tetragonal RbSn2Br5 (space group I4/mcm, tetragonal), Br vacancy (VBr), crystallographic site 16l, atomic coordinates 0.16, 0.66, 0.36
functional: DD-RSH-CAM
transition level above valence band (+1/-1): 3.11 eV
transition level below conduction band (+1/-1): 0.61 eV

triclinic Zr2MoO6(010) (space group P-1, triclinic), Zr termination above O, from the bulk band edges
functional: r²SCAN+U
ionization potential: 6.2 eV

monoclinic BiIrO4(001) (space group P21/c, monoclinic), O termination above Bi
functional: DFT-r2SCAN
work function: 5.2 eV

monoclinic Ba3Al10GeO20(010) (space group C2/m, monoclinic), 2 O termination above 2 Al
functional: DFT-r2SCAN
outer atoms move out from slab middle (O): -0.01 Å

Te (space group R-3), (11-20) surface, ending in Te over Te and Te, from the bulk band edges
functional: DFT-HSE06
ionization potential: 5.1 eV
experiment: Te (P3121): ionisation energy = 4.9 eV (sum of gap and electron affinity)

trigonal Ta2CTeSe (space group P3m1, trigonal)
functional: r²SCAN+rVV10
volume: 18 Å³ per atom

monoclinic Ca4SiN4 (space group P21/c, monoclinic), Si vacancy (VSi)
functional: r²SCAN with HSE06 band edges
transition level above valence band (+4/+3): 0.36 eV
transition level below conduction band (+4/+3): 2.11 eV
transition level above valence band (+3/+2): 0.69 eV
transition level below conduction band (+3/+2): 1.78 eV
transition level above valence band (+2/+1): 1.28 eV
transition level below conduction band (+2/+1): 1.19 eV

monoclinic antimony triselenide (space group C2/m, monoclinic)
functional: r²SCAN+rVV10
theoretical least direct gap with spin-orbit coupling: 0.65 eV
experiment: Sb2Se3 (Pnma): smallest direct gap = 1.22 eV

Pb2HgO2I2 (space group C2/m)
functional: r²SCAN+rVV10
energy of formation: -0.9 eV per atom

tetragonal Hg1201 (space group P4/mmm, tetragonal), diffusion of interstitial O, ion charge: -2, path: the easiest
functional: HSE06 on a learned potential's paths
migration barrier: 1.00 eV

orthorhombic Sr2GeSe2S2(110) (space group Ama2, orthorhombic), Se termination above S, from the bulk band edges
functional: r²SCAN+rVV10
ionization potential: 6.5 eV

monoclinic CaTe3O8 (space group C2/c, monoclinic), F substituting for O (FO), 8f site at (0.1, 0.24, 0.12)
functional: r²SCAN with HSE06 band edges
emission width at 300 K (hole capture at charge -1): 0.63 eV

double perovskite barium yttrium tantalate (space group Fm-3m, cubic), O vacancy (VO), under the most favorable growth conditions for the defect
functional: r²SCAN with HSE06 band edges
remark: further charges may be stable; The perfect crystal gains by a distortion that a defect or a carrier set off in another calculation, so it is probably unstable at 0 K, and these numbers are for the undistorted form
formation energy with Fermi level in mid gap: -1.21 eV

orthorhombic Cu2CdGeSe2S2 (space group Fmm2, orthorhombic), Al substituting for Ge (AlGe), under the most favorable growth conditions for the defect
functional: r²SCAN with HSE06 band edges
formation energy with Fermi level at valence band top (charge 0): 1.13 eV
formation energy with Fermi level at valence band top (charge -1): 1.18 eV

orthorhombic arsenic dioxide(001) (space group Pnma, orthorhombic), 2 O (out of AsO2) termination above As, As (out of AsO2), 2 O, 2 O, AsO2, As, As and AsO2
functional: r²SCAN+rVV10
outer atoms move out from slab middle (O): -0.26 Å

MgSi2B12 (space group Pnma), (101) surface, ending in B over SiB3, Mg, 2 B, 2 B, B, SiB3, Mg, 3 B, Si, B, 2 B, 2 B, 3 B and Si, from the bulk band edges
functional: DFT-HSE06
electron affinity: 2.7 eV

marcasite-type nickel diselenide(100), half a layer of Ni termination above Se
functional: DFT-r2SCAN
outer atoms move out from slab middle (Ni): -1.80 Å

Sr2V0.375Ti0.625O4 (space group I4/mmm, tetragonal), randomly substituted solid solution
functional: DFT-HSE06
theoretical band gap: 2.7 eV

Cu2Al2TeS3 (space group C2), (001) surface, ending in Cu over Te, from the bulk band edges
functional: DFT-r2SCAN
ionization potential: 5.1 eV

β-V3S(001), 2 V termination above VS and, on the other side, VS termination above 2 V
functional: DFT-r2SCAN
mean surface energy: 2.26 J/m²
mean tensile surface stress averaged over directions: 2.7 N/m

triclinic RuSi4P4(101) (space group P1, triclinic), half a layer of P termination above Si, from the bulk band edges
functional: DFT-HSE06
electron affinity: 3.1 eV

CuIn0.625Ga0.375Se2 (space group I-42d, tetragonal), randomly substituted solid solution
functional: DFT-r2SCAN
energy of formation: -0.6 eV per atom

orthorhombic SrRh2Ga2(111) (space group Fddd, orthorhombic), Sr termination above Ga
functional: DFT-r2SCAN
tensile surface stress averaged over directions: 0.7 N/m

cubic CeSn3(110) (space group Pm-3m, cubic), half a layer of Sn termination above CeSn
functional: DFT-r2SCAN
tensile surface stress averaged over directions: 0.3 N/m

4H-silicon carbide (space group P63mc, hexagonal), Ge substituting for Si next to a C-on-Si antisite defect (GeSi–CSi)
functional: DFT-HSE06
binding energy (positive if they attract) (C_Si(0) + Ge_Si(0) → C_Si–Ge_Si(0)): 0.09 eV

monoclinic scandium(III) selenide(10-1) (space group C2/c, monoclinic), Sc2Se3 termination above Sc2Se3, from the bulk band edges
functional: DFT-r2SCAN
ionization potential: 5.5 eV

monoclinic MnInCl6 (space group C2, monoclinic)
functional: DFT-HSE06
theoretical layer band gap: 1.70 eV

monoclinic NaTaOCl4 (space group C2, monoclinic)
functional: r²SCAN+rVV10
cohesive energy with spin-orbit coupling: 4.51 eV/atom

trigonal BaInGaF6(11-22) (space group P3m1, trigonal), half a layer of F termination above InF, from the bulk band edges
functional: DFT-r2SCAN
ionization potential: 5.7 eV

cubic ordered Hg0.25Cd0.75Se (space group P-43m, cubic), interstitial H atom (H_i)
functional: DD-RSH-CAM
transition level above valence band (+1/0): 1.44 eV
transition level below conduction band (+1/0): 0.00 eV

CuAu-type copper indium sulfide, S self-interstitial (S_i), under the most favorable growth conditions for the defect
functional: r²SCAN with HSE06 band edges
remark: further charges may be stable
formation energy with Fermi level at valence band top (charge 0): 1.78 eV
formation energy with Fermi level at valence band top (charge -1): 3.46 eV

monoclinic Cu2NiO4(021) (space group C2/c, monoclinic), half a layer of O termination above half a layer of Cu, half a layer of O and O
functional: r²SCAN+U
filled surface states above valence top: 0.39 eV
tensile surface stress averaged over directions: 1.1 N/m